DFT results

With scalar-relativistic r2SCAN, we obtain for a pair of neutral Os and Tl atoms in vacuum (lowest electronic state found, spin-unrestricted) (remark: spin-contaminated, so the true ground state's may differ) a net number of unpaired spins at a separation of 0.45 Å of 1 and a net number of unpaired spins at a separation of 1.8 Å of 1.